Computed values

PBEsol run on hydroxylated α-Al2O3(0001), with 15.3 bridging OH per nm², band of the symmetric C-H stretch of CH3 bonded to C (mixed with the antisymmetric C-H stretch of CH2 bonded to two C; one mode per cell) at the reacting site after the step O-H* + Ru(EtCp)2 → O-Ru(EtCp)* + EtCpH, 1.4 nm² cell (remark: such values missed their lab check in r2SCAN+rVV10; the product may have lower forms) finished: harmonic wavenumber = 2944 cm-1
r2SCAN run on 2H-MoS2, interstitial H atom neighboring a substitutional Re impurity at the Mo site, 2H polytype, at the measured lattice, charge 0, Cs symmetry, local vibrational mode: the 3rd highest of 3, a bend or wag of H across its bond to S finished: harmonic wavenumber = 718 cm-1, harmonic wavenumber (D in place of the defect's H) = 517 cm-1, harmonic wavenumber (³⁴S in place of ³²S at an S 1.39 Å from the defect's H) = 717 cm-1
r²SCAN+rVV10 run on (101)-oriented alpha-cristobalite SiO2 with 4.9 Q3 Si-OH surface sites per nm², band of the O-H stretch of hydrogen-bonded OH bonded to Si (the lower in wavenumber of 2 such; one mode per cell) at the reacting site after the step O-MoCl4* + H2O → O-MoCl3(OH)* + HCl (earlier: MoCl5 binds at O-H and loses Cl as HCl), 1.6 nm² per periodic cell (remark: such values missed their lab check in r2SCAN+rVV10; the product may have lower forms) finished: harmonic wavenumber = 3582 cm-1, harmonic wavenumber with D in place of H = 2607 cm-1
RPBE at r²SCAN's lattice run on monoclinic ZrO2 (P21/c), Mg on Zr's site next to N on O's site, charge +3, at a 3-fold site of O, C1 symmetry, local vibrational mode: the 3rd highest of 3 (remark: its lab check passed, but had no case like this) finished: harmonic wavenumber = 829 cm-1
r2SCAN run on C (Fd-3m), Mg on C's site next to interstitial H, charge -1, Cs symmetry, local vibrational mode: the 3rd highest of 4, mostly of atoms other than the defect's H and Mg (remark: may depend on the cell's size and k-points) finished: harmonic wavenumber = 1381 cm-1, harmonic wavenumber (²⁶Mg in place of ²⁴Mg at the defect's Mg) = 1376 cm-1
rev-vdW-DF2 run on adsorbate-free Mo(110), band of the C-H stretch of CH3 bonded to C (the lower in wavenumber of 2 such; one mode per cell) at the reacting site before the step Et* → CH2=CH2* + H* (earlier: Et is adsorbed alone), 1.1 nm² per periodic cell (remark: such values missed their lab check in r2SCAN+rVV10) finished: harmonic wavenumber = 2275 cm-1
rev-vdW-DF2 run on H/Si(100)-(2×1) at 1 ML coverage (one H on each dimerized Si), band of the rock of CH3 bonded to C (mixed with the C-C stretch of CH3 bonded to C; rock of CH3 bonded to N; the lower in wavenumber of 2 such; 3 modes per cell) at the reacting site after the step Si-H* + Hf(NEtMe)4 → Si-Hf(NEtMe)3* + HNEtMe, 1.2 nm² per periodic cell (remark: the product may have lower forms) finished: harmonic wavenumber (intensity-weighted mean) = 1048 cm-1
rev-vdW-DF2 run on TiN(111) surface with a complete O layer in place of the next N layer and H on a third of the O atoms, band of the symmetric Ti-O stretch of OH bonded to three Ti (mixed with the symmetric Ti-O stretch of O bonded to three Ti; the lower in wavenumber of 2 such; one mode per cell), 0.9 nm² per periodic cell (remark: such values missed their lab check in r2SCAN+rVV10; an idealized termination) finished: harmonic wavenumber = 447 cm-1
rev-vdW-DF2 run on amorphous Si3N4 with 4.3 NH2/nm² and 4.3 NH/nm², band of the symmetric N-H stretch of NH2 bonded to Si (the higher in wavenumber of 2 such; one mode per cell) at the reacting site after the step N-H* + SiMe3(NMe2) → N-SiMe3* + HNMe2, 1.2 nm² per periodic cell (remark: such values missed their lab check in r2SCAN+rVV10; one small patch, and a learned potential made the glass; the product may have lower forms) finished: harmonic wavenumber = 3395 cm-1
PBEsol run on Ir(111) with 0.25 ML of O in fcc hollows, (2×2), band of the skeletal bend at CH bonded to two C and Ru (mixed with the bend of CH bonded to two C and Ru; the 2nd highest in wavenumber of 3 such; one mode per cell) at the reacting site after the step Ru(EtCp)2 → C14H17Ru* + H* (Ru(EtCp)2 dissociates at a C-H bond of an ethyl's CH3), 1.0 nm² per periodic cell (remark: such values missed their lab check in r2SCAN+rVV10; the product may have lower forms) finished: harmonic wavenumber = 818 cm-1
PBEsol run on zinc-blende ZnS(110) with 1 ML of H2S (one per surface Zn), one-third dissociated into SH and H, band of the S-H stretch of weakly hydrogen-bonded SH bonded to three Zn (one mode per cell) at the reacting site before the step S-H* + HfCl4 → S-HfCl3* + HCl, 1.2 nm² per periodic cell finished: harmonic wavenumber = 2395 cm-1
PBEsol run on hydroxylated m-HfO2(-111) with 2.3 terminal and 2.3 bridging OH groups per nm², band of the wag of H bonded to Hf and Si (mixed with the bend of OH bonded to two Hf; the lower in wavenumber of 2 such; one mode per cell) at the reacting site after the step O-H* + SiH3(NSi2H6) → O-SiH3* + disilazane, 1.3 nm² per periodic cell (remark: such values missed their lab check in r2SCAN+rVV10; the product may have lower forms) finished: harmonic wavenumber = 815 cm-1
RPBE at r²SCAN's lattice run on wurtzite AlN (P63mc), B on Al's site next to Zr on Al's site, charge -1, Cs symmetry, local vibrational mode: the 2nd highest of 2 (remark: may lie within the host's longitudinal optical band) finished: harmonic wavenumber = 939 cm-1
r2SCAN run on wurtzite GaN, interstitial Li atom neighboring a substitutional Fe impurity at the Ga site, charge 0, Cs symmetry, local vibrational mode: the highest of 6 finished: harmonic wavenumber = 787 cm-1, harmonic wavenumber (⁶Li in place of ⁷Li at the defect's Li) = 818 cm-1
r²SCAN+rVV10 run on amorphous InGaZnO4 with a surface OH density of 6.9 nm⁻², band of the O-H stretch of hydrogen-bonded OH bonded to Mo (one mode per cell) at the reacting site after the step O-MoO2Cl* + H2O → O-MoO2(OH)* + HCl (earlier: MoO2Cl2 binds at O-H and loses Cl as HCl), 1.2 nm² per periodic cell (remark: such values missed their lab check in r2SCAN+rVV10; one small patch, and a learned potential made the glass; the product may have lower forms) finished: harmonic wavenumber = 1806 cm-1, harmonic wavenumber with D in place of H = 1350 cm-1
PBEsol at r²SCAN's lattice run on alpha-quartz GeO2 (P3121), O vacancy neighboring a substitutional P impurity at the Ge site, charge -1, C1 symmetry, local vibrational mode: the highest of 7, mainly a stretch of O-P (remark: its lab check passed, but had no case like this) finished: harmonic wavenumber = 1181 cm-1
rev-vdW-DF2 run on hydroxylated hexagonal La2O3(0001) with 10.0 × 10¹⁴ OH per cm², band of the Hf-Cl stretch of Cl bonded to Hf (one mode per cell) at the reacting site after the step O-H* + O-HfCl3* → (O)2HfCl2* + HCl (earlier: HfCl4 binds at O-H and loses Cl as HCl), 1.2 nm² per periodic cell (remark: such values missed their lab check in r2SCAN+rVV10; one of several forms of this termination; the product may have lower forms; less sure, as it couples to atoms that were held) finished: harmonic wavenumber = 320 cm-1
PBEsol at r²SCAN's lattice run on zincblende GaAs (F-43m), substitutional Sn impurity at the Ga site neighboring a substitutional B impurity at the Ga site, charge +1, Cs symmetry, local vibrational mode: the highest of 3 finished: harmonic wavenumber (64-site cell, one k-point) = 515 cm-1
rev-vdW-DF2 run on adsorbate-free Ru(0001), band of the bend of OH bonded to three Ru (mixed with the antisymmetric Ru-O stretch of OH bonded to three Ru; 2 modes per cell) at the reacting site after the step H2O → OH* + H* (H2O dissociates at a bond to H), 1.0 nm² per periodic cell (remark: such values missed their lab check in r2SCAN+rVV10; the product may have lower forms) finished: harmonic wavenumber (intensity-weighted mean) = 464 cm-1
PBEsol at r²SCAN's lattice run on bixbyite Y2O3, O interstitial neighboring a substitutional Hf impurity at the Y site, charge -1, C1 symmetry, local vibrational mode: the 2nd highest of 3 (remark: its lab check passed, but had no case like this; may lie within the host's longitudinal optical band) finished: harmonic wavenumber = 614 cm-1
PBEsol run on adsorbate-free Cu(111), band of the C-O stretch of CO bonded to three Cu (one mode per cell) at the reacting site after the step Mo(CO)6 → Mo(CO)5* + CO*, 0.9 nm² per periodic cell (remark: such values missed their lab check in r2SCAN+rVV10; the product may have lower forms) finished: harmonic wavenumber = 1849 cm-1
PBEsol run on clean Ge(100)-p(2×2) with buckled dimers, band of the Ge-Cl stretch of Cl bonded to Ge (one mode per cell) at the reacting site after the step MoO2Cl2 → MoO2Cl* + Cl*, 1.3 nm² per periodic cell (remark: the product may have lower forms) finished: harmonic wavenumber = 367 cm-1
r2SCAN run on 4H-SiC (P63mc), substitutional Sc impurity at the Si site neighboring a substitutional P impurity at the Si site, 4H polytype, charge 0, C1 symmetry, local vibrational mode: the only one, mostly of atoms other than the defect's P, in a phonon gap (remark: its lab check passed, but had no case like this) finished: harmonic wavenumber = 689 cm-1, harmonic wavenumber (¹³C in place of ¹²C at a C 1.74 Å from the defect's P) = 673 cm-1
r2SCAN run on zincblende GaP (F-43m), substitutional Si impurity at the Ga site neighboring a substitutional Cd impurity at the Ga site, charge 0, Cs symmetry, local vibrational mode: the 2nd highest of 3 finished: harmonic wavenumber = 458 cm-1, harmonic wavenumber (64-site cell, one k-point) = 459 cm-1, harmonic wavenumber (³⁰Si in place of ²⁸Si at the defect's Si) = 449 cm-1
r2SCAN run on ZB InP, substitutional O impurity at the P site neighboring a substitutional N impurity at the P site, charge +1, Cs symmetry, local vibrational mode: the 4th highest of 6 (remark: the structure may be metastable in r2SCAN) finished: harmonic wavenumber = 392 cm-1, harmonic wavenumber (¹⁸O in place of ¹⁶O at the defect's O) = 372 cm-1
PBEsol at r²SCAN's lattice run on cuprite Cu2O, interstitial H atom neighboring a Cu vacancy, charge 0, C3v symmetry, local vibrational mode: the highest of 5, mainly a stretch of O-H (remark: may depend on the cell's size and k-points) finished: harmonic wavenumber = 2022 cm-1
PBEsol run on θ-TaN(0001), with a full layer of NH in the places of the next N, band of the bend of NH bonded to three Ta (the 3rd highest in wavenumber of 3 such; 11 modes per cell), 0.9 nm² per periodic cell (remark: such values missed their lab check in r2SCAN+rVV10; an idealized termination) finished: harmonic wavenumber (intensity-weighted mean) = 608 cm-1